Within RPBE//rev-vdW-DF2, TaBr₅ adsorbed on the Al-terminated Al₃Ta(110) surface pre-covered by 7.2 Br nm⁻² (surface cell area 1.4 nm²) (remark: the same calculation in rev-vdW-DF2 missed its lab check on clean surfaces; the surface itself rearranges; may include a further rebuilding of the surface) is found to have an adsorption energy E_ads (negative = bound) of 0.32 eV.
Within CCSD(T)//ωB97X-D3(BJ), the gas-phase dissociative ionization e⁻ + SnH2Me → SnH2 + CH3⁺ + 2 e⁻ (remark: not checked against measurements) is found to have a thermochemical threshold at 0 K of 11.50 eV.
the gas-phase reaction In(OiPr)3 → In(OH)(OiPr)2 + propene was studied in transition-state theory on PBE0-D3(BJ) (remark: not checked against measurements), where its log10[k∞(200 °C)/s⁻¹] equals -12.5, its log10[k∞(300 °C)/s⁻¹] equals -7.7 and its log10[k∞(400 °C)/s⁻¹] equals -4.3.
Within r²SCAN on r²SCAN+rVV10 geometries, a vacancy of Ba paired with a vacancy of O at the 180° domain wall on (100) in tetragonal BaTiO3 (with a and b clamped to SrTiO3, charge 0, defect at (0, 0, 0) and (-0.5, -0.5, 0) of the non-polar parent's cell, one defect per 65 Å² of wall) (remark: not checked against measurements; the defect partly reverses its neighbours) is found to have an Eb to the domain wall (positive if attractive) of 0.052 eV and an absolute energy difference between the two domains of 0.000 eV.
Within rev-vdW-DF2, the reaction Mo((CH3)3CNH)(NH)* → Mo((CH3)3CNH2)N* on Mo/N-terminated β-Mo2N(001) (remark: this method missed its lab check) is found to have a transition-state energy relative to the adsorbed reactant of 2.33 eV.
The reaction O-H* + Ru(tmm)(CO)3 → O-Ru(CO)3(tmm·H)* (Ru(tmm)(CO)3 = tricarbonyl(trimethylenemethane)ruthenium) at a full inhibitor layer of 3-hexyne (bound by hexyne + H* → C6H11*; 2.5 per nm²) on a-HfO₂ slab with 6.7 surface OH per nm² (1.19 nm² supercell) was studied in optB88-vdW//r²SCAN+rVV10 (remark: not checked against measurements; one patch of a glass that a learned potential made), where its transition-state energy relative to the separated reactants equals 1.88 eV, its barrier height measured from the adsorbed state equals 2.67 eV, its shift of the transition-state energy by the inhibitor, inhibited less uninhibited surface, each at its best site equals 1.62 eV and its adsorbed-product state energy with respect to the isolated reactants equals 0.65 eV.
A Ga atom (with a share of the trapped electrons; neighbours O at 1.86 and 1.90 Å; H at 1.99 Å; nearest metal Ga at 2.48 Å; 1.99 Å from the defect) at an O vacancy holding one H (charge -1; as H on metal; the missing O was bonded to 1 In, 1 Ga and 1 Zn; nearest metals Zn at 1.9 Å, In at 2.2 Å, Ga at 2.4 Å, Ga at 3.0 Å and Ga at 3.4 Å) in amorphous InGaZnO_x (In/Ga/Zn molar ratio 2/1/1) was studied in r2SCAN (remark: a learned potential made the glass; metals trap two of the electrons, and in HSE06 such forms are almost never as stable as charge +1; includes a lasting rearrangement of the glass), where its excess s-electron population in the atomic sphere over that of the same atom in the absence of the defect equals 0.18.
the head-to-tail 90° domain wall on the (011) plane in Pca21 Zr₀.₇₅Hf₀.₂₅O₂ (a twin that exchanges b and c, by the operation (-a,c,b), cations ordered with one Hf in each 12-atom cell) was studied in HSE06 on r²SCAN+rVV10 geometries (remark: not checked against measurements), where its theoretical E_gap (of a single domain, on the supercell's k-mesh) equals 5.58 eV, its theoretical E_gap (with the walls, on the supercell's k-mesh) equals 5.18 eV, its ΔEv (relative to single domain) equals 0.10 eV, its ΔE_CBM (vs. single domain) equals -0.29 eV and its size of the potential step across the wall equals 0.37 eV.
aq. ClO⁻ oxidation of GeH₂(SiH₃)-SiH₃ (Ge-Si bond, cluster model for SiGe) (microsolvated by 3 additional waters, 1 mol/L etchant, concerted oxidation) was studied in B3LYP-D4/C-PCM (remark: this method missed its lab check; ωB97M-V's barriers for Ge and SiGe are far above those from measured etch rates), where its Gibbs energy change at 25 °C on going from the structure at the foot of the ωB97M-V barrier to the one at its top equals 56.1 kJ mol⁻¹.
adsorbed O₂ on CH₃-terminated amorphous SiO₂, with 4.1 CH₃ per nm² bonded to surface Si (coverage 0.69 per nm², reacted: CH3O2 (with CH3 from the surface, on Si)) was studied in RPBE-D3//r²SCAN+rVV10 (remark: not checked against measurements; one small patch, and a learned potential made the glass; other products may be lower), where its reaction energy for chemisorption from the gas, with reaction at the surface (negative = exothermic) equals -1.33 eV.
Within HSE06, V_O–N complex near the a-Al₂O₃/a-InGaZn₄O₇ interface (z = 1.9 Å into amorphous Al₂O₃, with z = 0 at interface 1) (remark: one site in one model; a metastable level; includes a wider rearrangement of the stack; this method missed its lab check) is found to have a +4/+3 CTL referenced to the VBM of amorphous InGaZn₄O₇ of 1.87 eV.
Within transition-state theory on rev-vdW-DF2//r²SCAN+rVV10, the reaction MeSH → SMe* + H* (by S-H scission; MeSH = methanethiol) on bare (110) face of molybdenum (A = 1.12 nm², P = 10 Pa) (remark: this method missed its lab check on sticking probabilities; with estimated vibrations) is found to have a log10 of the net turnover frequency in s⁻¹ at 150 °C, neglecting competing reactions of 4.6, a log10 of the net turnover frequency in s⁻¹ at 250 °C, neglecting competing reactions of 4.5, a log10 of the net turnover frequency in s⁻¹ at 350 °C, neglecting competing reactions of 4.5 and a log10 of the net turnover frequency in s⁻¹ at 450 °C, neglecting competing reactions of 4.5.
Si_{Pt} in diplatinum silicide (Pt₂Si) (space group I4/mmm) was studied in RPBE + dilute-defect thermodynamics with r²SCAN vibrations (remark: not checked against measurements), where its log10 of the equilibrium defect site fraction (per lattice site) at 400 °C, on-stoichiometry equals -18.8, its log₁₀ of the thermal-equilibrium defect concentration per lattice site at 400 °C for an 0.2 at.% Pt excess equals -27.7 and its log₁₀ of the thermal-equilibrium defect concentration per lattice site at 400 °C for an 0.2 at.% Si excess equals -2.8.
An O atom (neighbours In at 2.07 Å (which has 5 O), In at 2.09 Å (4 O), In at 2.17 Å (5 O); 2.3 Å from the defect) at an O vacancy (charge +1; the missing O was bonded to 3 In; nearest metals In at 1.8 Å, In at 2.0 Å, In at 2.2 Å, Zn at 3.2 Å and Zn at 3.4 Å) in low-density a-InGaZnO₄ model with ρ = 4.75 g·cm⁻³ was studied in r2SCAN (remark: not checked against measurements; a learned potential made the glass; this form is never the stable one in HSE06), where its ¹⁷O isotropic hfcc equals -44.6 MHz, its principal value of A(¹⁷O) with the smallest magnitude equals -29.2 MHz, its ¹⁷O HFC tensor principal value of intermediate magnitude equals -29.7 MHz and its ¹⁷O hyperfine tensor eigenvalue of greatest magnitude equals -74.9 MHz.
The reaction H2O → OH* + H* (dissociative adsorption) on bare Ru(0001) (1.01 nm² cell) was studied in r²SCAN+rVV10 (remark: this method missed its lab check on barriers), where its ΔE‡ (from the adsorbed state) equals 0.88 eV, its transition-state energy relative to the separated reactants equals 0.14 eV and its reverse barrier height Eb,rev equals 1.26 eV.
Within LC-ωPBE-D3(BJ)/SMD//B3LYP-D4, aqueous-phase scission of the aluminum–nitrogen bond in Al(OH)₂(H₂O)-NHAl(OH)₂(H₂O) (a molecular model for AlN) by the Cl⁻ ion (3 added explicit waters, c(etchant) = 1 mol/L, via initial addition of the new group to the metal) (remark: this method missed its lab check; the change with temperature is unreliable; the metal has fewer neighbors than in many solids, so may react far more easily than its film; the metal may hold too few waters; ωB97M-V's barriers on metals are below measured ones; forms with a further bridge, which can be much lower, were left out) is found to have a log10 k (Eyring, per bond, k in s⁻¹, 80 °C, 1 M etchant) of 2.8.
Within LC-ωPBE-D3(BJ)/SMD//B3LYP-D4, Si-O bond breaking by OH⁻(aq) in SiO₂ modeled as a Si(OH)₃-OSi(OH)₃ cluster (1 further explicit water, etchant at 1 mol/L, associative path) (remark: this method missed its lab check; with so few waters the separated reactants lie too high, so the etchant seems too reactive) is found to have an overall free-energy barrier ΔG‡ (25 °C, largest climb from the reactants or any earlier minimum) of 54.6 kJ mol⁻¹ and a log10 k (Eyring, per bond, k in s⁻¹, 25 °C, 1 M etchant) of 3.2.
Within HSE06, tetragonal (P42/nmc) ZrO2 with Ba on 6.25% of the cation sites and Mo on 6.25% of the cation sites (stress-free, one quasi-random Zr28Ba2Mo2O64 cell) (remark: not checked against measurements; the tetragonal cell is distorted, and is tetragonal only on average) is found to have a shortest pseudocubic lattice parameter of 5.139 Å, a second-longest pseudocubic lattice parameter of 5.166 Å and a longest pseudocubic lattice parameter of 5.253 Å.
Within ωB97X-D3(BJ), an intermediate of the gas-phase protolysis Pt(MeCp)(CH3)3 + HCOOH → Pt(HCOO)(MeCp)(CH3)2 + CH4 (singlet, whose only reacting bonds are the old Pt-C and the new H-C) is found to have a Pt–C distance (bond broken in the reaction) of 2.47 Å, a Mayer bond order for the platinum–carbon bond that undergoes cleavage in the reaction of 0.39, a H–O distance (bond broken in the reaction) of 2.68 Å, a Mayer bond order for the hydrogen–oxygen bond that undergoes cleavage in the reaction of 0.00, a Pt–O distance (bond formed in the reaction) of 3.15 Å and a MBO(Pt–O) for the bond formed during the reaction of 0.11.
Sn-substituted GaAs (F-43m, 3.7% Sn occupancy on the Ga site, 8.1×10²⁰ cm⁻³) (without spin-orbit coupling, periodic arrangement of neutral dopant atoms, undoped bulk r2SCAN cell dimensions) was studied in r2SCAN (remark: not checked against measurements), where its energy of the L valley above the CBM (undoped) equals 0.410 eV and its doping shift ΔEL − ΔEc of the CB valley at L relative to the band edge equals -0.009 eV.
Ti-doped polar orthorhombic HfO₂ (Pca2₁) with Ti on 6.25% of cation sites ((111) film, +3% biaxial strain, Hf₃₀Ti₂O₆₄ SQS cell, single domain, axis 1 = long axis, axis 3 ∥ P (fluorite reference)) was studied in r²SCAN+rVV10 (remark: not checked against measurements; linear only in small strains), where its out-of-plane d33,f of a substrate-clamped film equals 0.45 pm/V.
Within r²SCAN+rVV10 on rescaled PBEsol geometries, the ledge along [010] on the (100)-oriented surface of rhodium (Rh) (space group Fm3̄m) (one atomic layer in height, derived from (501) without reconstruction, steps separated by terraces of width 9.4 Å) (remark: such dipoles came out smaller than the few measured ones) is found to have a step dipole moment per repeat unit (positive when it reduces the work function) of 0.241 D.
wurtzite-type GaN with calcium substituted on 8.33% and tin on 8.33% of the cation sites (fully relaxed Ga₄₀Ca₄Sn₄N₄₈ supercell, one special quasi-random structure) was studied in r2SCAN (remark: not checked against measurements), where its κ⊥ (static, perpendicular to c, fixed strain) equals 10.37 and its static dielectric constant along c at fixed strain equals 11.94.
One NH3 molecule in Si₃₂C₁₆O₄₈H₃₂ model of organosilicate glass (SiCOH) in which one bridge in four is CH₂ (saddle-point configuration at one model cell's migration bottleneck, inside a ring containing 9 Si, 3 C and 6 O, centre 2.07 Å from the nearest atom of the guest-free glass, minimum guest–host distance 1.94 Å (H–O)) was studied in r²SCAN+rVV10 (remark: the glass is a bond-switching model), where its harmonic vibrational frequency of the guest's 7th highest mode with the glass atoms frozen equals 390 cm⁻¹, its harmonic vibrational frequency of the guest's 8th highest mode with the glass atoms frozen equals 320 cm⁻¹, its harmonic vibrational frequency of the guest's 9th highest mode with the glass atoms frozen equals 270 cm⁻¹, its harmonic vibrational frequency of the guest's 10th highest mode with the glass atoms frozen equals 220 cm⁻¹ and its harmonic vibrational frequency of the guest's 11th highest mode with the glass atoms frozen equals 140 cm⁻¹.